When the (100) face of Na<sub>2</sub>TlPO<sub>4</sub> (space group #121) (8.4 Å film) is calculated with GGA-PBEsol, the surface energy is 0.55 J/m2. In the lab, bulk TiRh3 (Pm-3m) shows a band gap of 0 eV (a metal, no gap). We ran HSEsol on the (111) face of TiRh<sub>3</sub> (space group #221) (6.6 Å film) and found that its calculated band gap is 0.00 eV. We ran HSE06+D3 on BiSb3S8 (space group Cm) and found that its mean distance from Bi to its 5 nearest neighbours is 2.754 Å and its mean distance from Sb to its 5 nearest neighbours is 2.685 Å. When the (010) face of Ta<sub>2</sub>W<sub>4</sub>Mo (space group #8) (6.7 Å film) is calculated with vdW-DF-C09, the density of states within about 0.2 eV of the Fermi level is 1.003 states/eV per atom.